formula	symmetry	functional	remark	result
Cs<sub>2</sub>KCeI<sub>6</sub>	#87	r2SCAN+U	the magnetic order is undecided	maximum local magnetic moment 1.03 Bohr magnetons; saturation magnetic polarisation J<sub>s</sub> 0.02 T; energy by which FM order is favored over the best competing order 0.0 meV per magnetic atom
Be2Ga2Te5	C2	r²SCAN	-	average volume per atom 27.7 Å³ per atom
LuCuS2	Pnma	r²SCAN	-	magnetic moment per atom 0.00 μB/atom
SrIn4	C2/m	r²SCAN	-	formation energy per atom -0.41 eV atom⁻¹